Computed values

PSG with a cation fraction P/(P + Si) of 1/9 (model Si32P4O74), one triplet O2 molecule, diffusion bottleneck in a single cell, its center 2.11 Å from the closest atom of the guest-free glass, closest contact d(O···O) = 2.49 Å by transition-state theory on r2SCAN+rVV10 (remark: not checked against measurements; the glass is a bond-switching model; the search can miss sites where the gas takes an electron or reacts; uncertain by an order of magnitude or more; a real film may be far more permeable) -> log10 of the permeability in mol/(m s Pa) (that cell's, dilute gas, 25 °C) -25.0, log10 of the permeability in mol/(m s Pa) (that cell's, dilute gas, 200 °C) -21.3, log10 of the permeability in mol/(m s Pa) (that cell's, dilute gas, 400 °C) -19.3, log10 of the permeability in mol/(m s Pa) (that cell's, dilute gas, 900 °C) -17.3
gas-phase reaction MoCl5 + Si(OH)2(OSiH3)2 → Mo(OSi(OH)(OSiH3)2)Cl4 + HCl, second reactant: a molecular model of a geminal silanol; surface modeled: silica by ωB97X-D3(BJ) -> Mo-O distance (new bond in the first product) 1.76 Å, Mo-O Mayer bond order (new bond in the first product) 1.18, Hirshfeld charge on the Mo in the first product 0.74 e, H-Cl distance (new bond in the second product) 1.28 Å, H-Cl Mayer bond order (new bond in the second product) 0.99
In in place of one Al atom 5.3 Å below the Al-terminated Al3Ta(110) surface by BEEF-vdW on rescaled rev-vdW-DF2 geometries (remark: the same calculation in rev-vdW-DF2 missed its lab check on pure metals) -> substitution energy (In taken from gaseous InH3 minus 3/2 H2, Al returned to solid Al) -0.74 eV
(0001)-oriented β-Si3N4 with 6.0 NH2 and 6.0 NH surface species per nm², band of the rock of NH2 bonded to Si (mixed with the Si-N stretch of NH2 bonded to Si; motion of the slab's own bonds; the higher in wavenumber of 2 such; 6 modes per cell) at the reacting site after the step N-MoF5* + NH3 → N-MoF4(NH2)* + HF (earlier: MoF6 binds at N-H and loses F as HF; one surface proton had also moved), computational cell 1.5 nm² in area by r2SCAN+rVV10 (remark: such values missed their lab check in r2SCAN+rVV10; the product may have lower forms; less sure, as it couples to atoms that were held) -> harmonic wavenumber of the band's lowest mode 853 cm-1, harmonic wavenumber of the band's highest mode 903 cm-1
electron-impact ion-pair formation from gas-phase Sn(NH2) giving Sn⁺ + NH2⁻ by ωB97M-V//ωB97X-D3(BJ) (remark: not checked against measurements) -> thermochemical threshold energy at 0 K 9.39 eV
the gas-phase reaction ZrCpCl3 → ZrCl3 + Cp by a collision-limit estimate on ωB97M(2)//PBE0-D3(BJ) with Lindemann falloff (remark: not checked against measurements) -> log10 of an upper bound on the rate constant in s⁻¹ (300 °C, in 100 Pa of N2) -19.5
N-vacancy defect near the interface between Si4O5N2 and Si(001), at a depth of 0.4 Å in amorphous Si4O5N2 from interface 1, 3-fold coordinated by Si by r2SCAN (remark: one site in one model; the defect moves or rebonds away from this site; the same calculation in HSE06 missed its lab check) -> transition level above valence band of Si (+1/0) 0.69 eV
amorphous TiO2 with 4.1 OH/nm², reaction O-H* + Hf(NMe2)4 → O-Hf(NMe2)3* + HNMe2 (Hf(NMe2)4 = tetrakis(dimethylamido)hafnium) at a full inhibitor layer of bis(dimethylamino)dimethylsilane (bound by SiMe2(NMe2)2 + H* → SiC4H12N* + C2H7N; 2.0 per nm²), less one molecule per cell,, 1.46 nm² of surface per supercell by optB88-vdW//r2SCAN+rVV10 (remark: not checked against measurements; one patch of a glass that a learned potential made) -> reaction energy (from the separated reactants to the adsorbed products) -2.27 eV, reaction energy (from the separated reactants to the separated products) -1.59 eV
NaCl (Fm-3m), (210) surface, 16.3 Å slab, relaxed in the 1×1 cell, cut between atomic planes 1.25 Å apart, with Na and Cl outermost on both sides, for the Na atom 2.44 Å below the outermost atom by r2SCAN -> outward displacement from the bulk site 0.11 Å, lateral displacement from the bulk site 0.02 Å, Bader charge 0.88 e, shortest Na-Cl distance 2.728 Å
wz-CoO(0001) with 5.7 bridging OH nm⁻², as a model of the native oxide on cobalt, reaction OH* + Hacac → acac* + H2O (Hacac = acetylacetone (enol)), 1.40 nm² of surface per supercell by r2SCAN+rVV10 -> H-O distance at the transition state (a bond that the reaction forms) 2.16 Å, Co-O distance at the transition state (a bond that the reaction forms) 2.60 Å, O-H distance at the transition state (a bond that the reaction breaks) 0.98 Å, Co-O distance at the transition state (a bond that the reaction breaks, shorter of two) 2.02 Å, Co-O distance at the transition state (a bond that the reaction breaks, longer of two) 2.02 Å, lower bound on the transition state's imaginary frequency 95 cm-1
Cu on Zr's site in free-standing monolayer 1T-ZrS2 by r2SCAN+rVV10 + SOC (remark: such values missed their lab check) -> transition level above valence band (+2/+1) -0.26 eV, transition level below conduction band (+2/+1) 1.75 eV, transition level relative to the vacuum level (+2/+1) -7.01 eV, transition level above valence band (+1/0) 0.53 eV, transition level below conduction band (+1/0) 0.96 eV, transition level relative to the vacuum level (+1/0) -6.23 eV
the gas-phase dissociative ionization e⁻ + SnMe3(iPr) → SnMe2(iPr) + CH3⁺ + 2 e⁻ by PBE0-D3(BJ)//ωB97X-D3(BJ) (remark: not checked against measurements) -> thermochemical threshold energy at 0 K 12.87 eV
aqueous cleavage of the Si-Cl bond of Si(OSiH3)3-Cl (a cluster model of SiO2 with leftover Cl) by water (helped by HF), 3 additional explicit water molecules, 1 M etchant, associative mechanism by ωB97M-V/C-PCM//B3LYP-D4 (remark: this method missed its lab check) -> Gibbs energy barrier at 25 °C (largest rise from the reactants or any minimum reached first) 58.8 kJ/mol, log10 of the Eyring rate per bond in s⁻¹ (25 °C, 1 mol/L of etchant) 2.5
α-cristobalite SiO2(101) with 4.9 single silanols per nm², N atom (in a molecule with no bond to the surface; bonded to H, C and N; donating an H bond to O) of intact adsorbed 1,2,4-triazole, coverage 0.61 per nm² by r2SCAN+rVV10 -> bond length N-H 1.02 Å, bond length N-C 1.33 Å, bond length N-N 1.35 Å, hydrogen-bond length from H to its acceptor (donated to O) 1.95 Å, height above the adsorbate-free surface's top heavy atom 1.4 Å
PtMg3 (P6_3/mmc), r²SCAN geometry by LAK + Boltzmann transport with a constant mean free path (remark: not checked against measurements) -> transverse orbital magnetoresistance Δρ/ρ (averaged over three axes, with field times mean free path at 100 T nm) 1.7 %, transverse orbital magnetoresistance Δρ/ρ (averaged over three axes, with field times mean free path at 1000 T nm) 36 %, longitudinal orbital magnetoresistance Δρ/ρ (averaged over three axes, with field times mean free path at 100 T nm) 0.79 %, longitudinal orbital magnetoresistance Δρ/ρ (averaged over three axes, with field times mean free path at 1000 T nm) 15 %
hydroxyl-covered hexagonal La2O3(0001) bearing 10.0 OH groups per square nanometer, O atom (in CH3O3S; bonded to S; accepting an H bond from O) of the adsorbed product of the step OH* + MeSO3H → O3SMe* + H2O, areal coverage of 0.83 per square nanometer by HSE06 ΔSCF on r2SCAN+rVV10 geometries (remark: not checked against measurements; one of several forms of this termination; the surface is metastable, as it has a lower form; the product may have lower forms; a little less sure, as it converged slowly) -> core-level O 1s binding-energy shift (relative to O bonded to S in gaseous MeSO3H) -2.29 eV